DFT results

vdW-DF-cx gives Pd2AuHg [Fm-3m] a density of states N(E) averaged over approximately E_F ± 0.2 eV of 0.284 states/eV per atom and a ⟨v_F⟩ of 7.948 10⁵ m/s.
PBEsol predicts that ThAu2Ge2 [P4/nmm] (remark: doubtful) has a density of states N(E) averaged over approximately E_F ± 0.2 eV of 0.327 states/eV per atom.
PBE predicts that ZrCuSi2 [P4/nmm] (-2% biaxial strain in the (001) plane) has a density of states N(E) averaged over approximately E_F ± 0.2 eV of 0.388 states/eV per atom, an E_strained − E_unstrained of 9.281 meV per atom and an average of the two in-plane principal stresses (tension taken as positive) of -4.823 GPa.
PBE predicts that PtF2 (platinum difluoride) [P42/mnm] (remark: doubtful: it relaxed to a cell whose proportions differ from the given one's by over 8%) has a density of states N(E) averaged over approximately E_F ± 0.2 eV of 0.768 states/eV per atom.
PBEsol predicts that Mn2FeNi [P4mm] (under uniaxial strain of +4.5% in the [100] direction, other dimensions fixed) (remark: doubtful) has a density of states N(E) averaged over approximately E_F ± 0.2 eV of 1.155 states/eV per atom, a ⟨v_F⟩ of 2.948 10⁵ m/s, a spin polarization near E_F of 15.52 %, a maximum local spin moment of 1.930 Bohr magnetons, an E_strained − E_unstrained of 23.99 meV per atom and a uniaxial stress (tension positive) of 15.36 GPa.
r2SCAN predicts that Ga4PSb3 [Cm] (remark: doubtful) has a density of states N(E) averaged over approximately E_F ± 0.2 eV of 0.015 states/eV per atom.
PBE gives HfNb3Si3Ge [Pm] ([010] axis strained uniaxially by +1%) a density of states N(E) averaged over approximately E_F ± 0.2 eV of 0.575 states/eV per atom, an E_strained − E_unstrained of 0.802 meV per atom and a uniaxial stress (tension positive) of 1.489 GPa.
PBE gives ZrTi3Si4 [Pm] (sheared by +5.4% between the [100] and [010] axes) a density of states N(E) averaged over approximately E_F ± 0.2 eV of 0.326 states/eV per atom, an E_strained − E_unstrained of 12.39 meV per atom and a shearing stress of 4.639 GPa.
rSCAN gives Ti2BSn [P63/mmc] a density of states N(E) averaged over approximately E_F ± 0.2 eV of 0.331 states/eV per atom.
PBEsol gives KTiS2 [R-3m] (-3% biaxial strain in the (11-20) plane) a density of states N(E) averaged over approximately E_F ± 0.2 eV of 0.492 states/eV per atom, a ⟨v_F⟩ of 2.188 10⁵ m/s, a spin polarization near E_F of 45.36 % and a maximum local spin moment of 0.742 Bohr magnetons.
LDA predicts that ZrAg [R-3m] has a density of states N(E) averaged over approximately E_F ± 0.2 eV of 1.085 states/eV per atom and a ⟨v_F⟩ of 3.923 10⁵ m/s.
LDA gives Al2CoCu [P4/mmm] ([110] axis strained uniaxially by +2.4%) a density of states N(E) averaged over approximately E_F ± 0.2 eV of 0.528 states/eV per atom, a ⟨v_F⟩ of 4.271 10⁵ m/s, an E_strained − E_unstrained of 4.435 meV per atom and a uniaxial stress (tension positive) of 4.891 GPa.